Simulation summary

According to DFT-PBEsol, AlGaO3 in R3c (+2% biaxial strain in the (11-20) plane) (remark: without LO-TO splitting) has a top optical phonon of 685 cm⁻¹.
At the DFT-r2SCAN level, Y₃Al₂BN₆ in #156 (in the In₃Al₂BN₆ lattice) shows a mean electron mass of 0.31 electron masses.
At the DFT-PBEsol level, VTaNbO₆ in #12 shows a density of 6.944 g/cm³, a mean distance to the nearest neighbour of 1.972 Å, a lattice constant a of 8.926 Å, a lattice constant b of 6.784 Å, a lattice constant c of 7.306 Å and a β of the conventional cell of 114.5 °.
According to DFT-PBE, FeSi₂ in #69 has a density of states within about 0.4 eV of the Fermi level of 0.378 states/eV per atom and a largest spin moment on one atom of 1.159 μB.
According to DFT-PBE, a 2D form of HfSSe (remark: without LO-TO splitting) has a top optical phonon of 303 cm⁻¹.
At the DFT-HSE06 level, a 2D form of Sn₂TiS₆ shows a theoretical band gap of 1.43 eV.
According to DFT-PBEsol, AlTaO₄ in #12 ([010] axis strained uniaxially by -1.5%) has a hole mass (harmonic mean over directions) of 2.594 m_e, an energy relative to the unstrained cell of 2.645 meV/atom and a uniaxial stress, positive in tension of -4.559 GPa.
According to DFT-PBE, NbGe₂ in #139 (relaxed from the MoSi₂ structure type) has a density of states at the Fermi level of 0.312 states/eV per atom, a mean Fermi velocity of 7.110 10⁵ m/s and an energy relative to the Fddd structure of 32.23 meV/atom.
At the DFT-r2SCAN level, Pb3GeSn2 in Cm shows a mean distance from the Pb site to its 4 nearest neighbours of 2.919 Å.
At the DFT-PBEsol level, Cs₂SnGeI₆ in #83 shows a volume of 42.9 Å³ per atom.
According to rev-vdW-DF2, Sn2AsI in Pmc21 (-0.8% uniaxial strain along [001]) has a theoretical band gap of 0.00 eV.
According to rSCAN, TaAs in #187 has a volume of 17.3 Å³ per atom.
According to PW91, InCu₃O₂ in #166 (biaxially strained by +3.6% in the (0001) plane, cell otherwise fixed) (remark: without LO-TO splitting) has a top optical phonon of 573 cm⁻¹.
According to DFT-PBE, ZrVC₂ in #123 has a density of states at the Fermi level of 0.512 states/eV per atom and a mean Fermi velocity of 3.836 10⁵ m/s.
At the DFT (LDA) level, CdI2-type FeBr₂ shows a density of states within about 0.2 eV of the Fermi level of 0.829 states/eV per atom, a mean Fermi velocity of 1.286 10⁵ m/s, a spin polarisation near the Fermi level of -99.88 % and a largest spin moment on one atom of 3.311 μB. Measurements on FeBr2 (P-3m1) find an ordered moment of 4.4 μB (hexagonal, for Fe, neutron diffraction).
At the DFT-PBE level, MoSi2-type TaNi₂ (biaxially strained by +2.25% in the (100) plane, cell otherwise fixed) (remark: without LO-TO splitting) shows a top optical phonon of 225 cm⁻¹.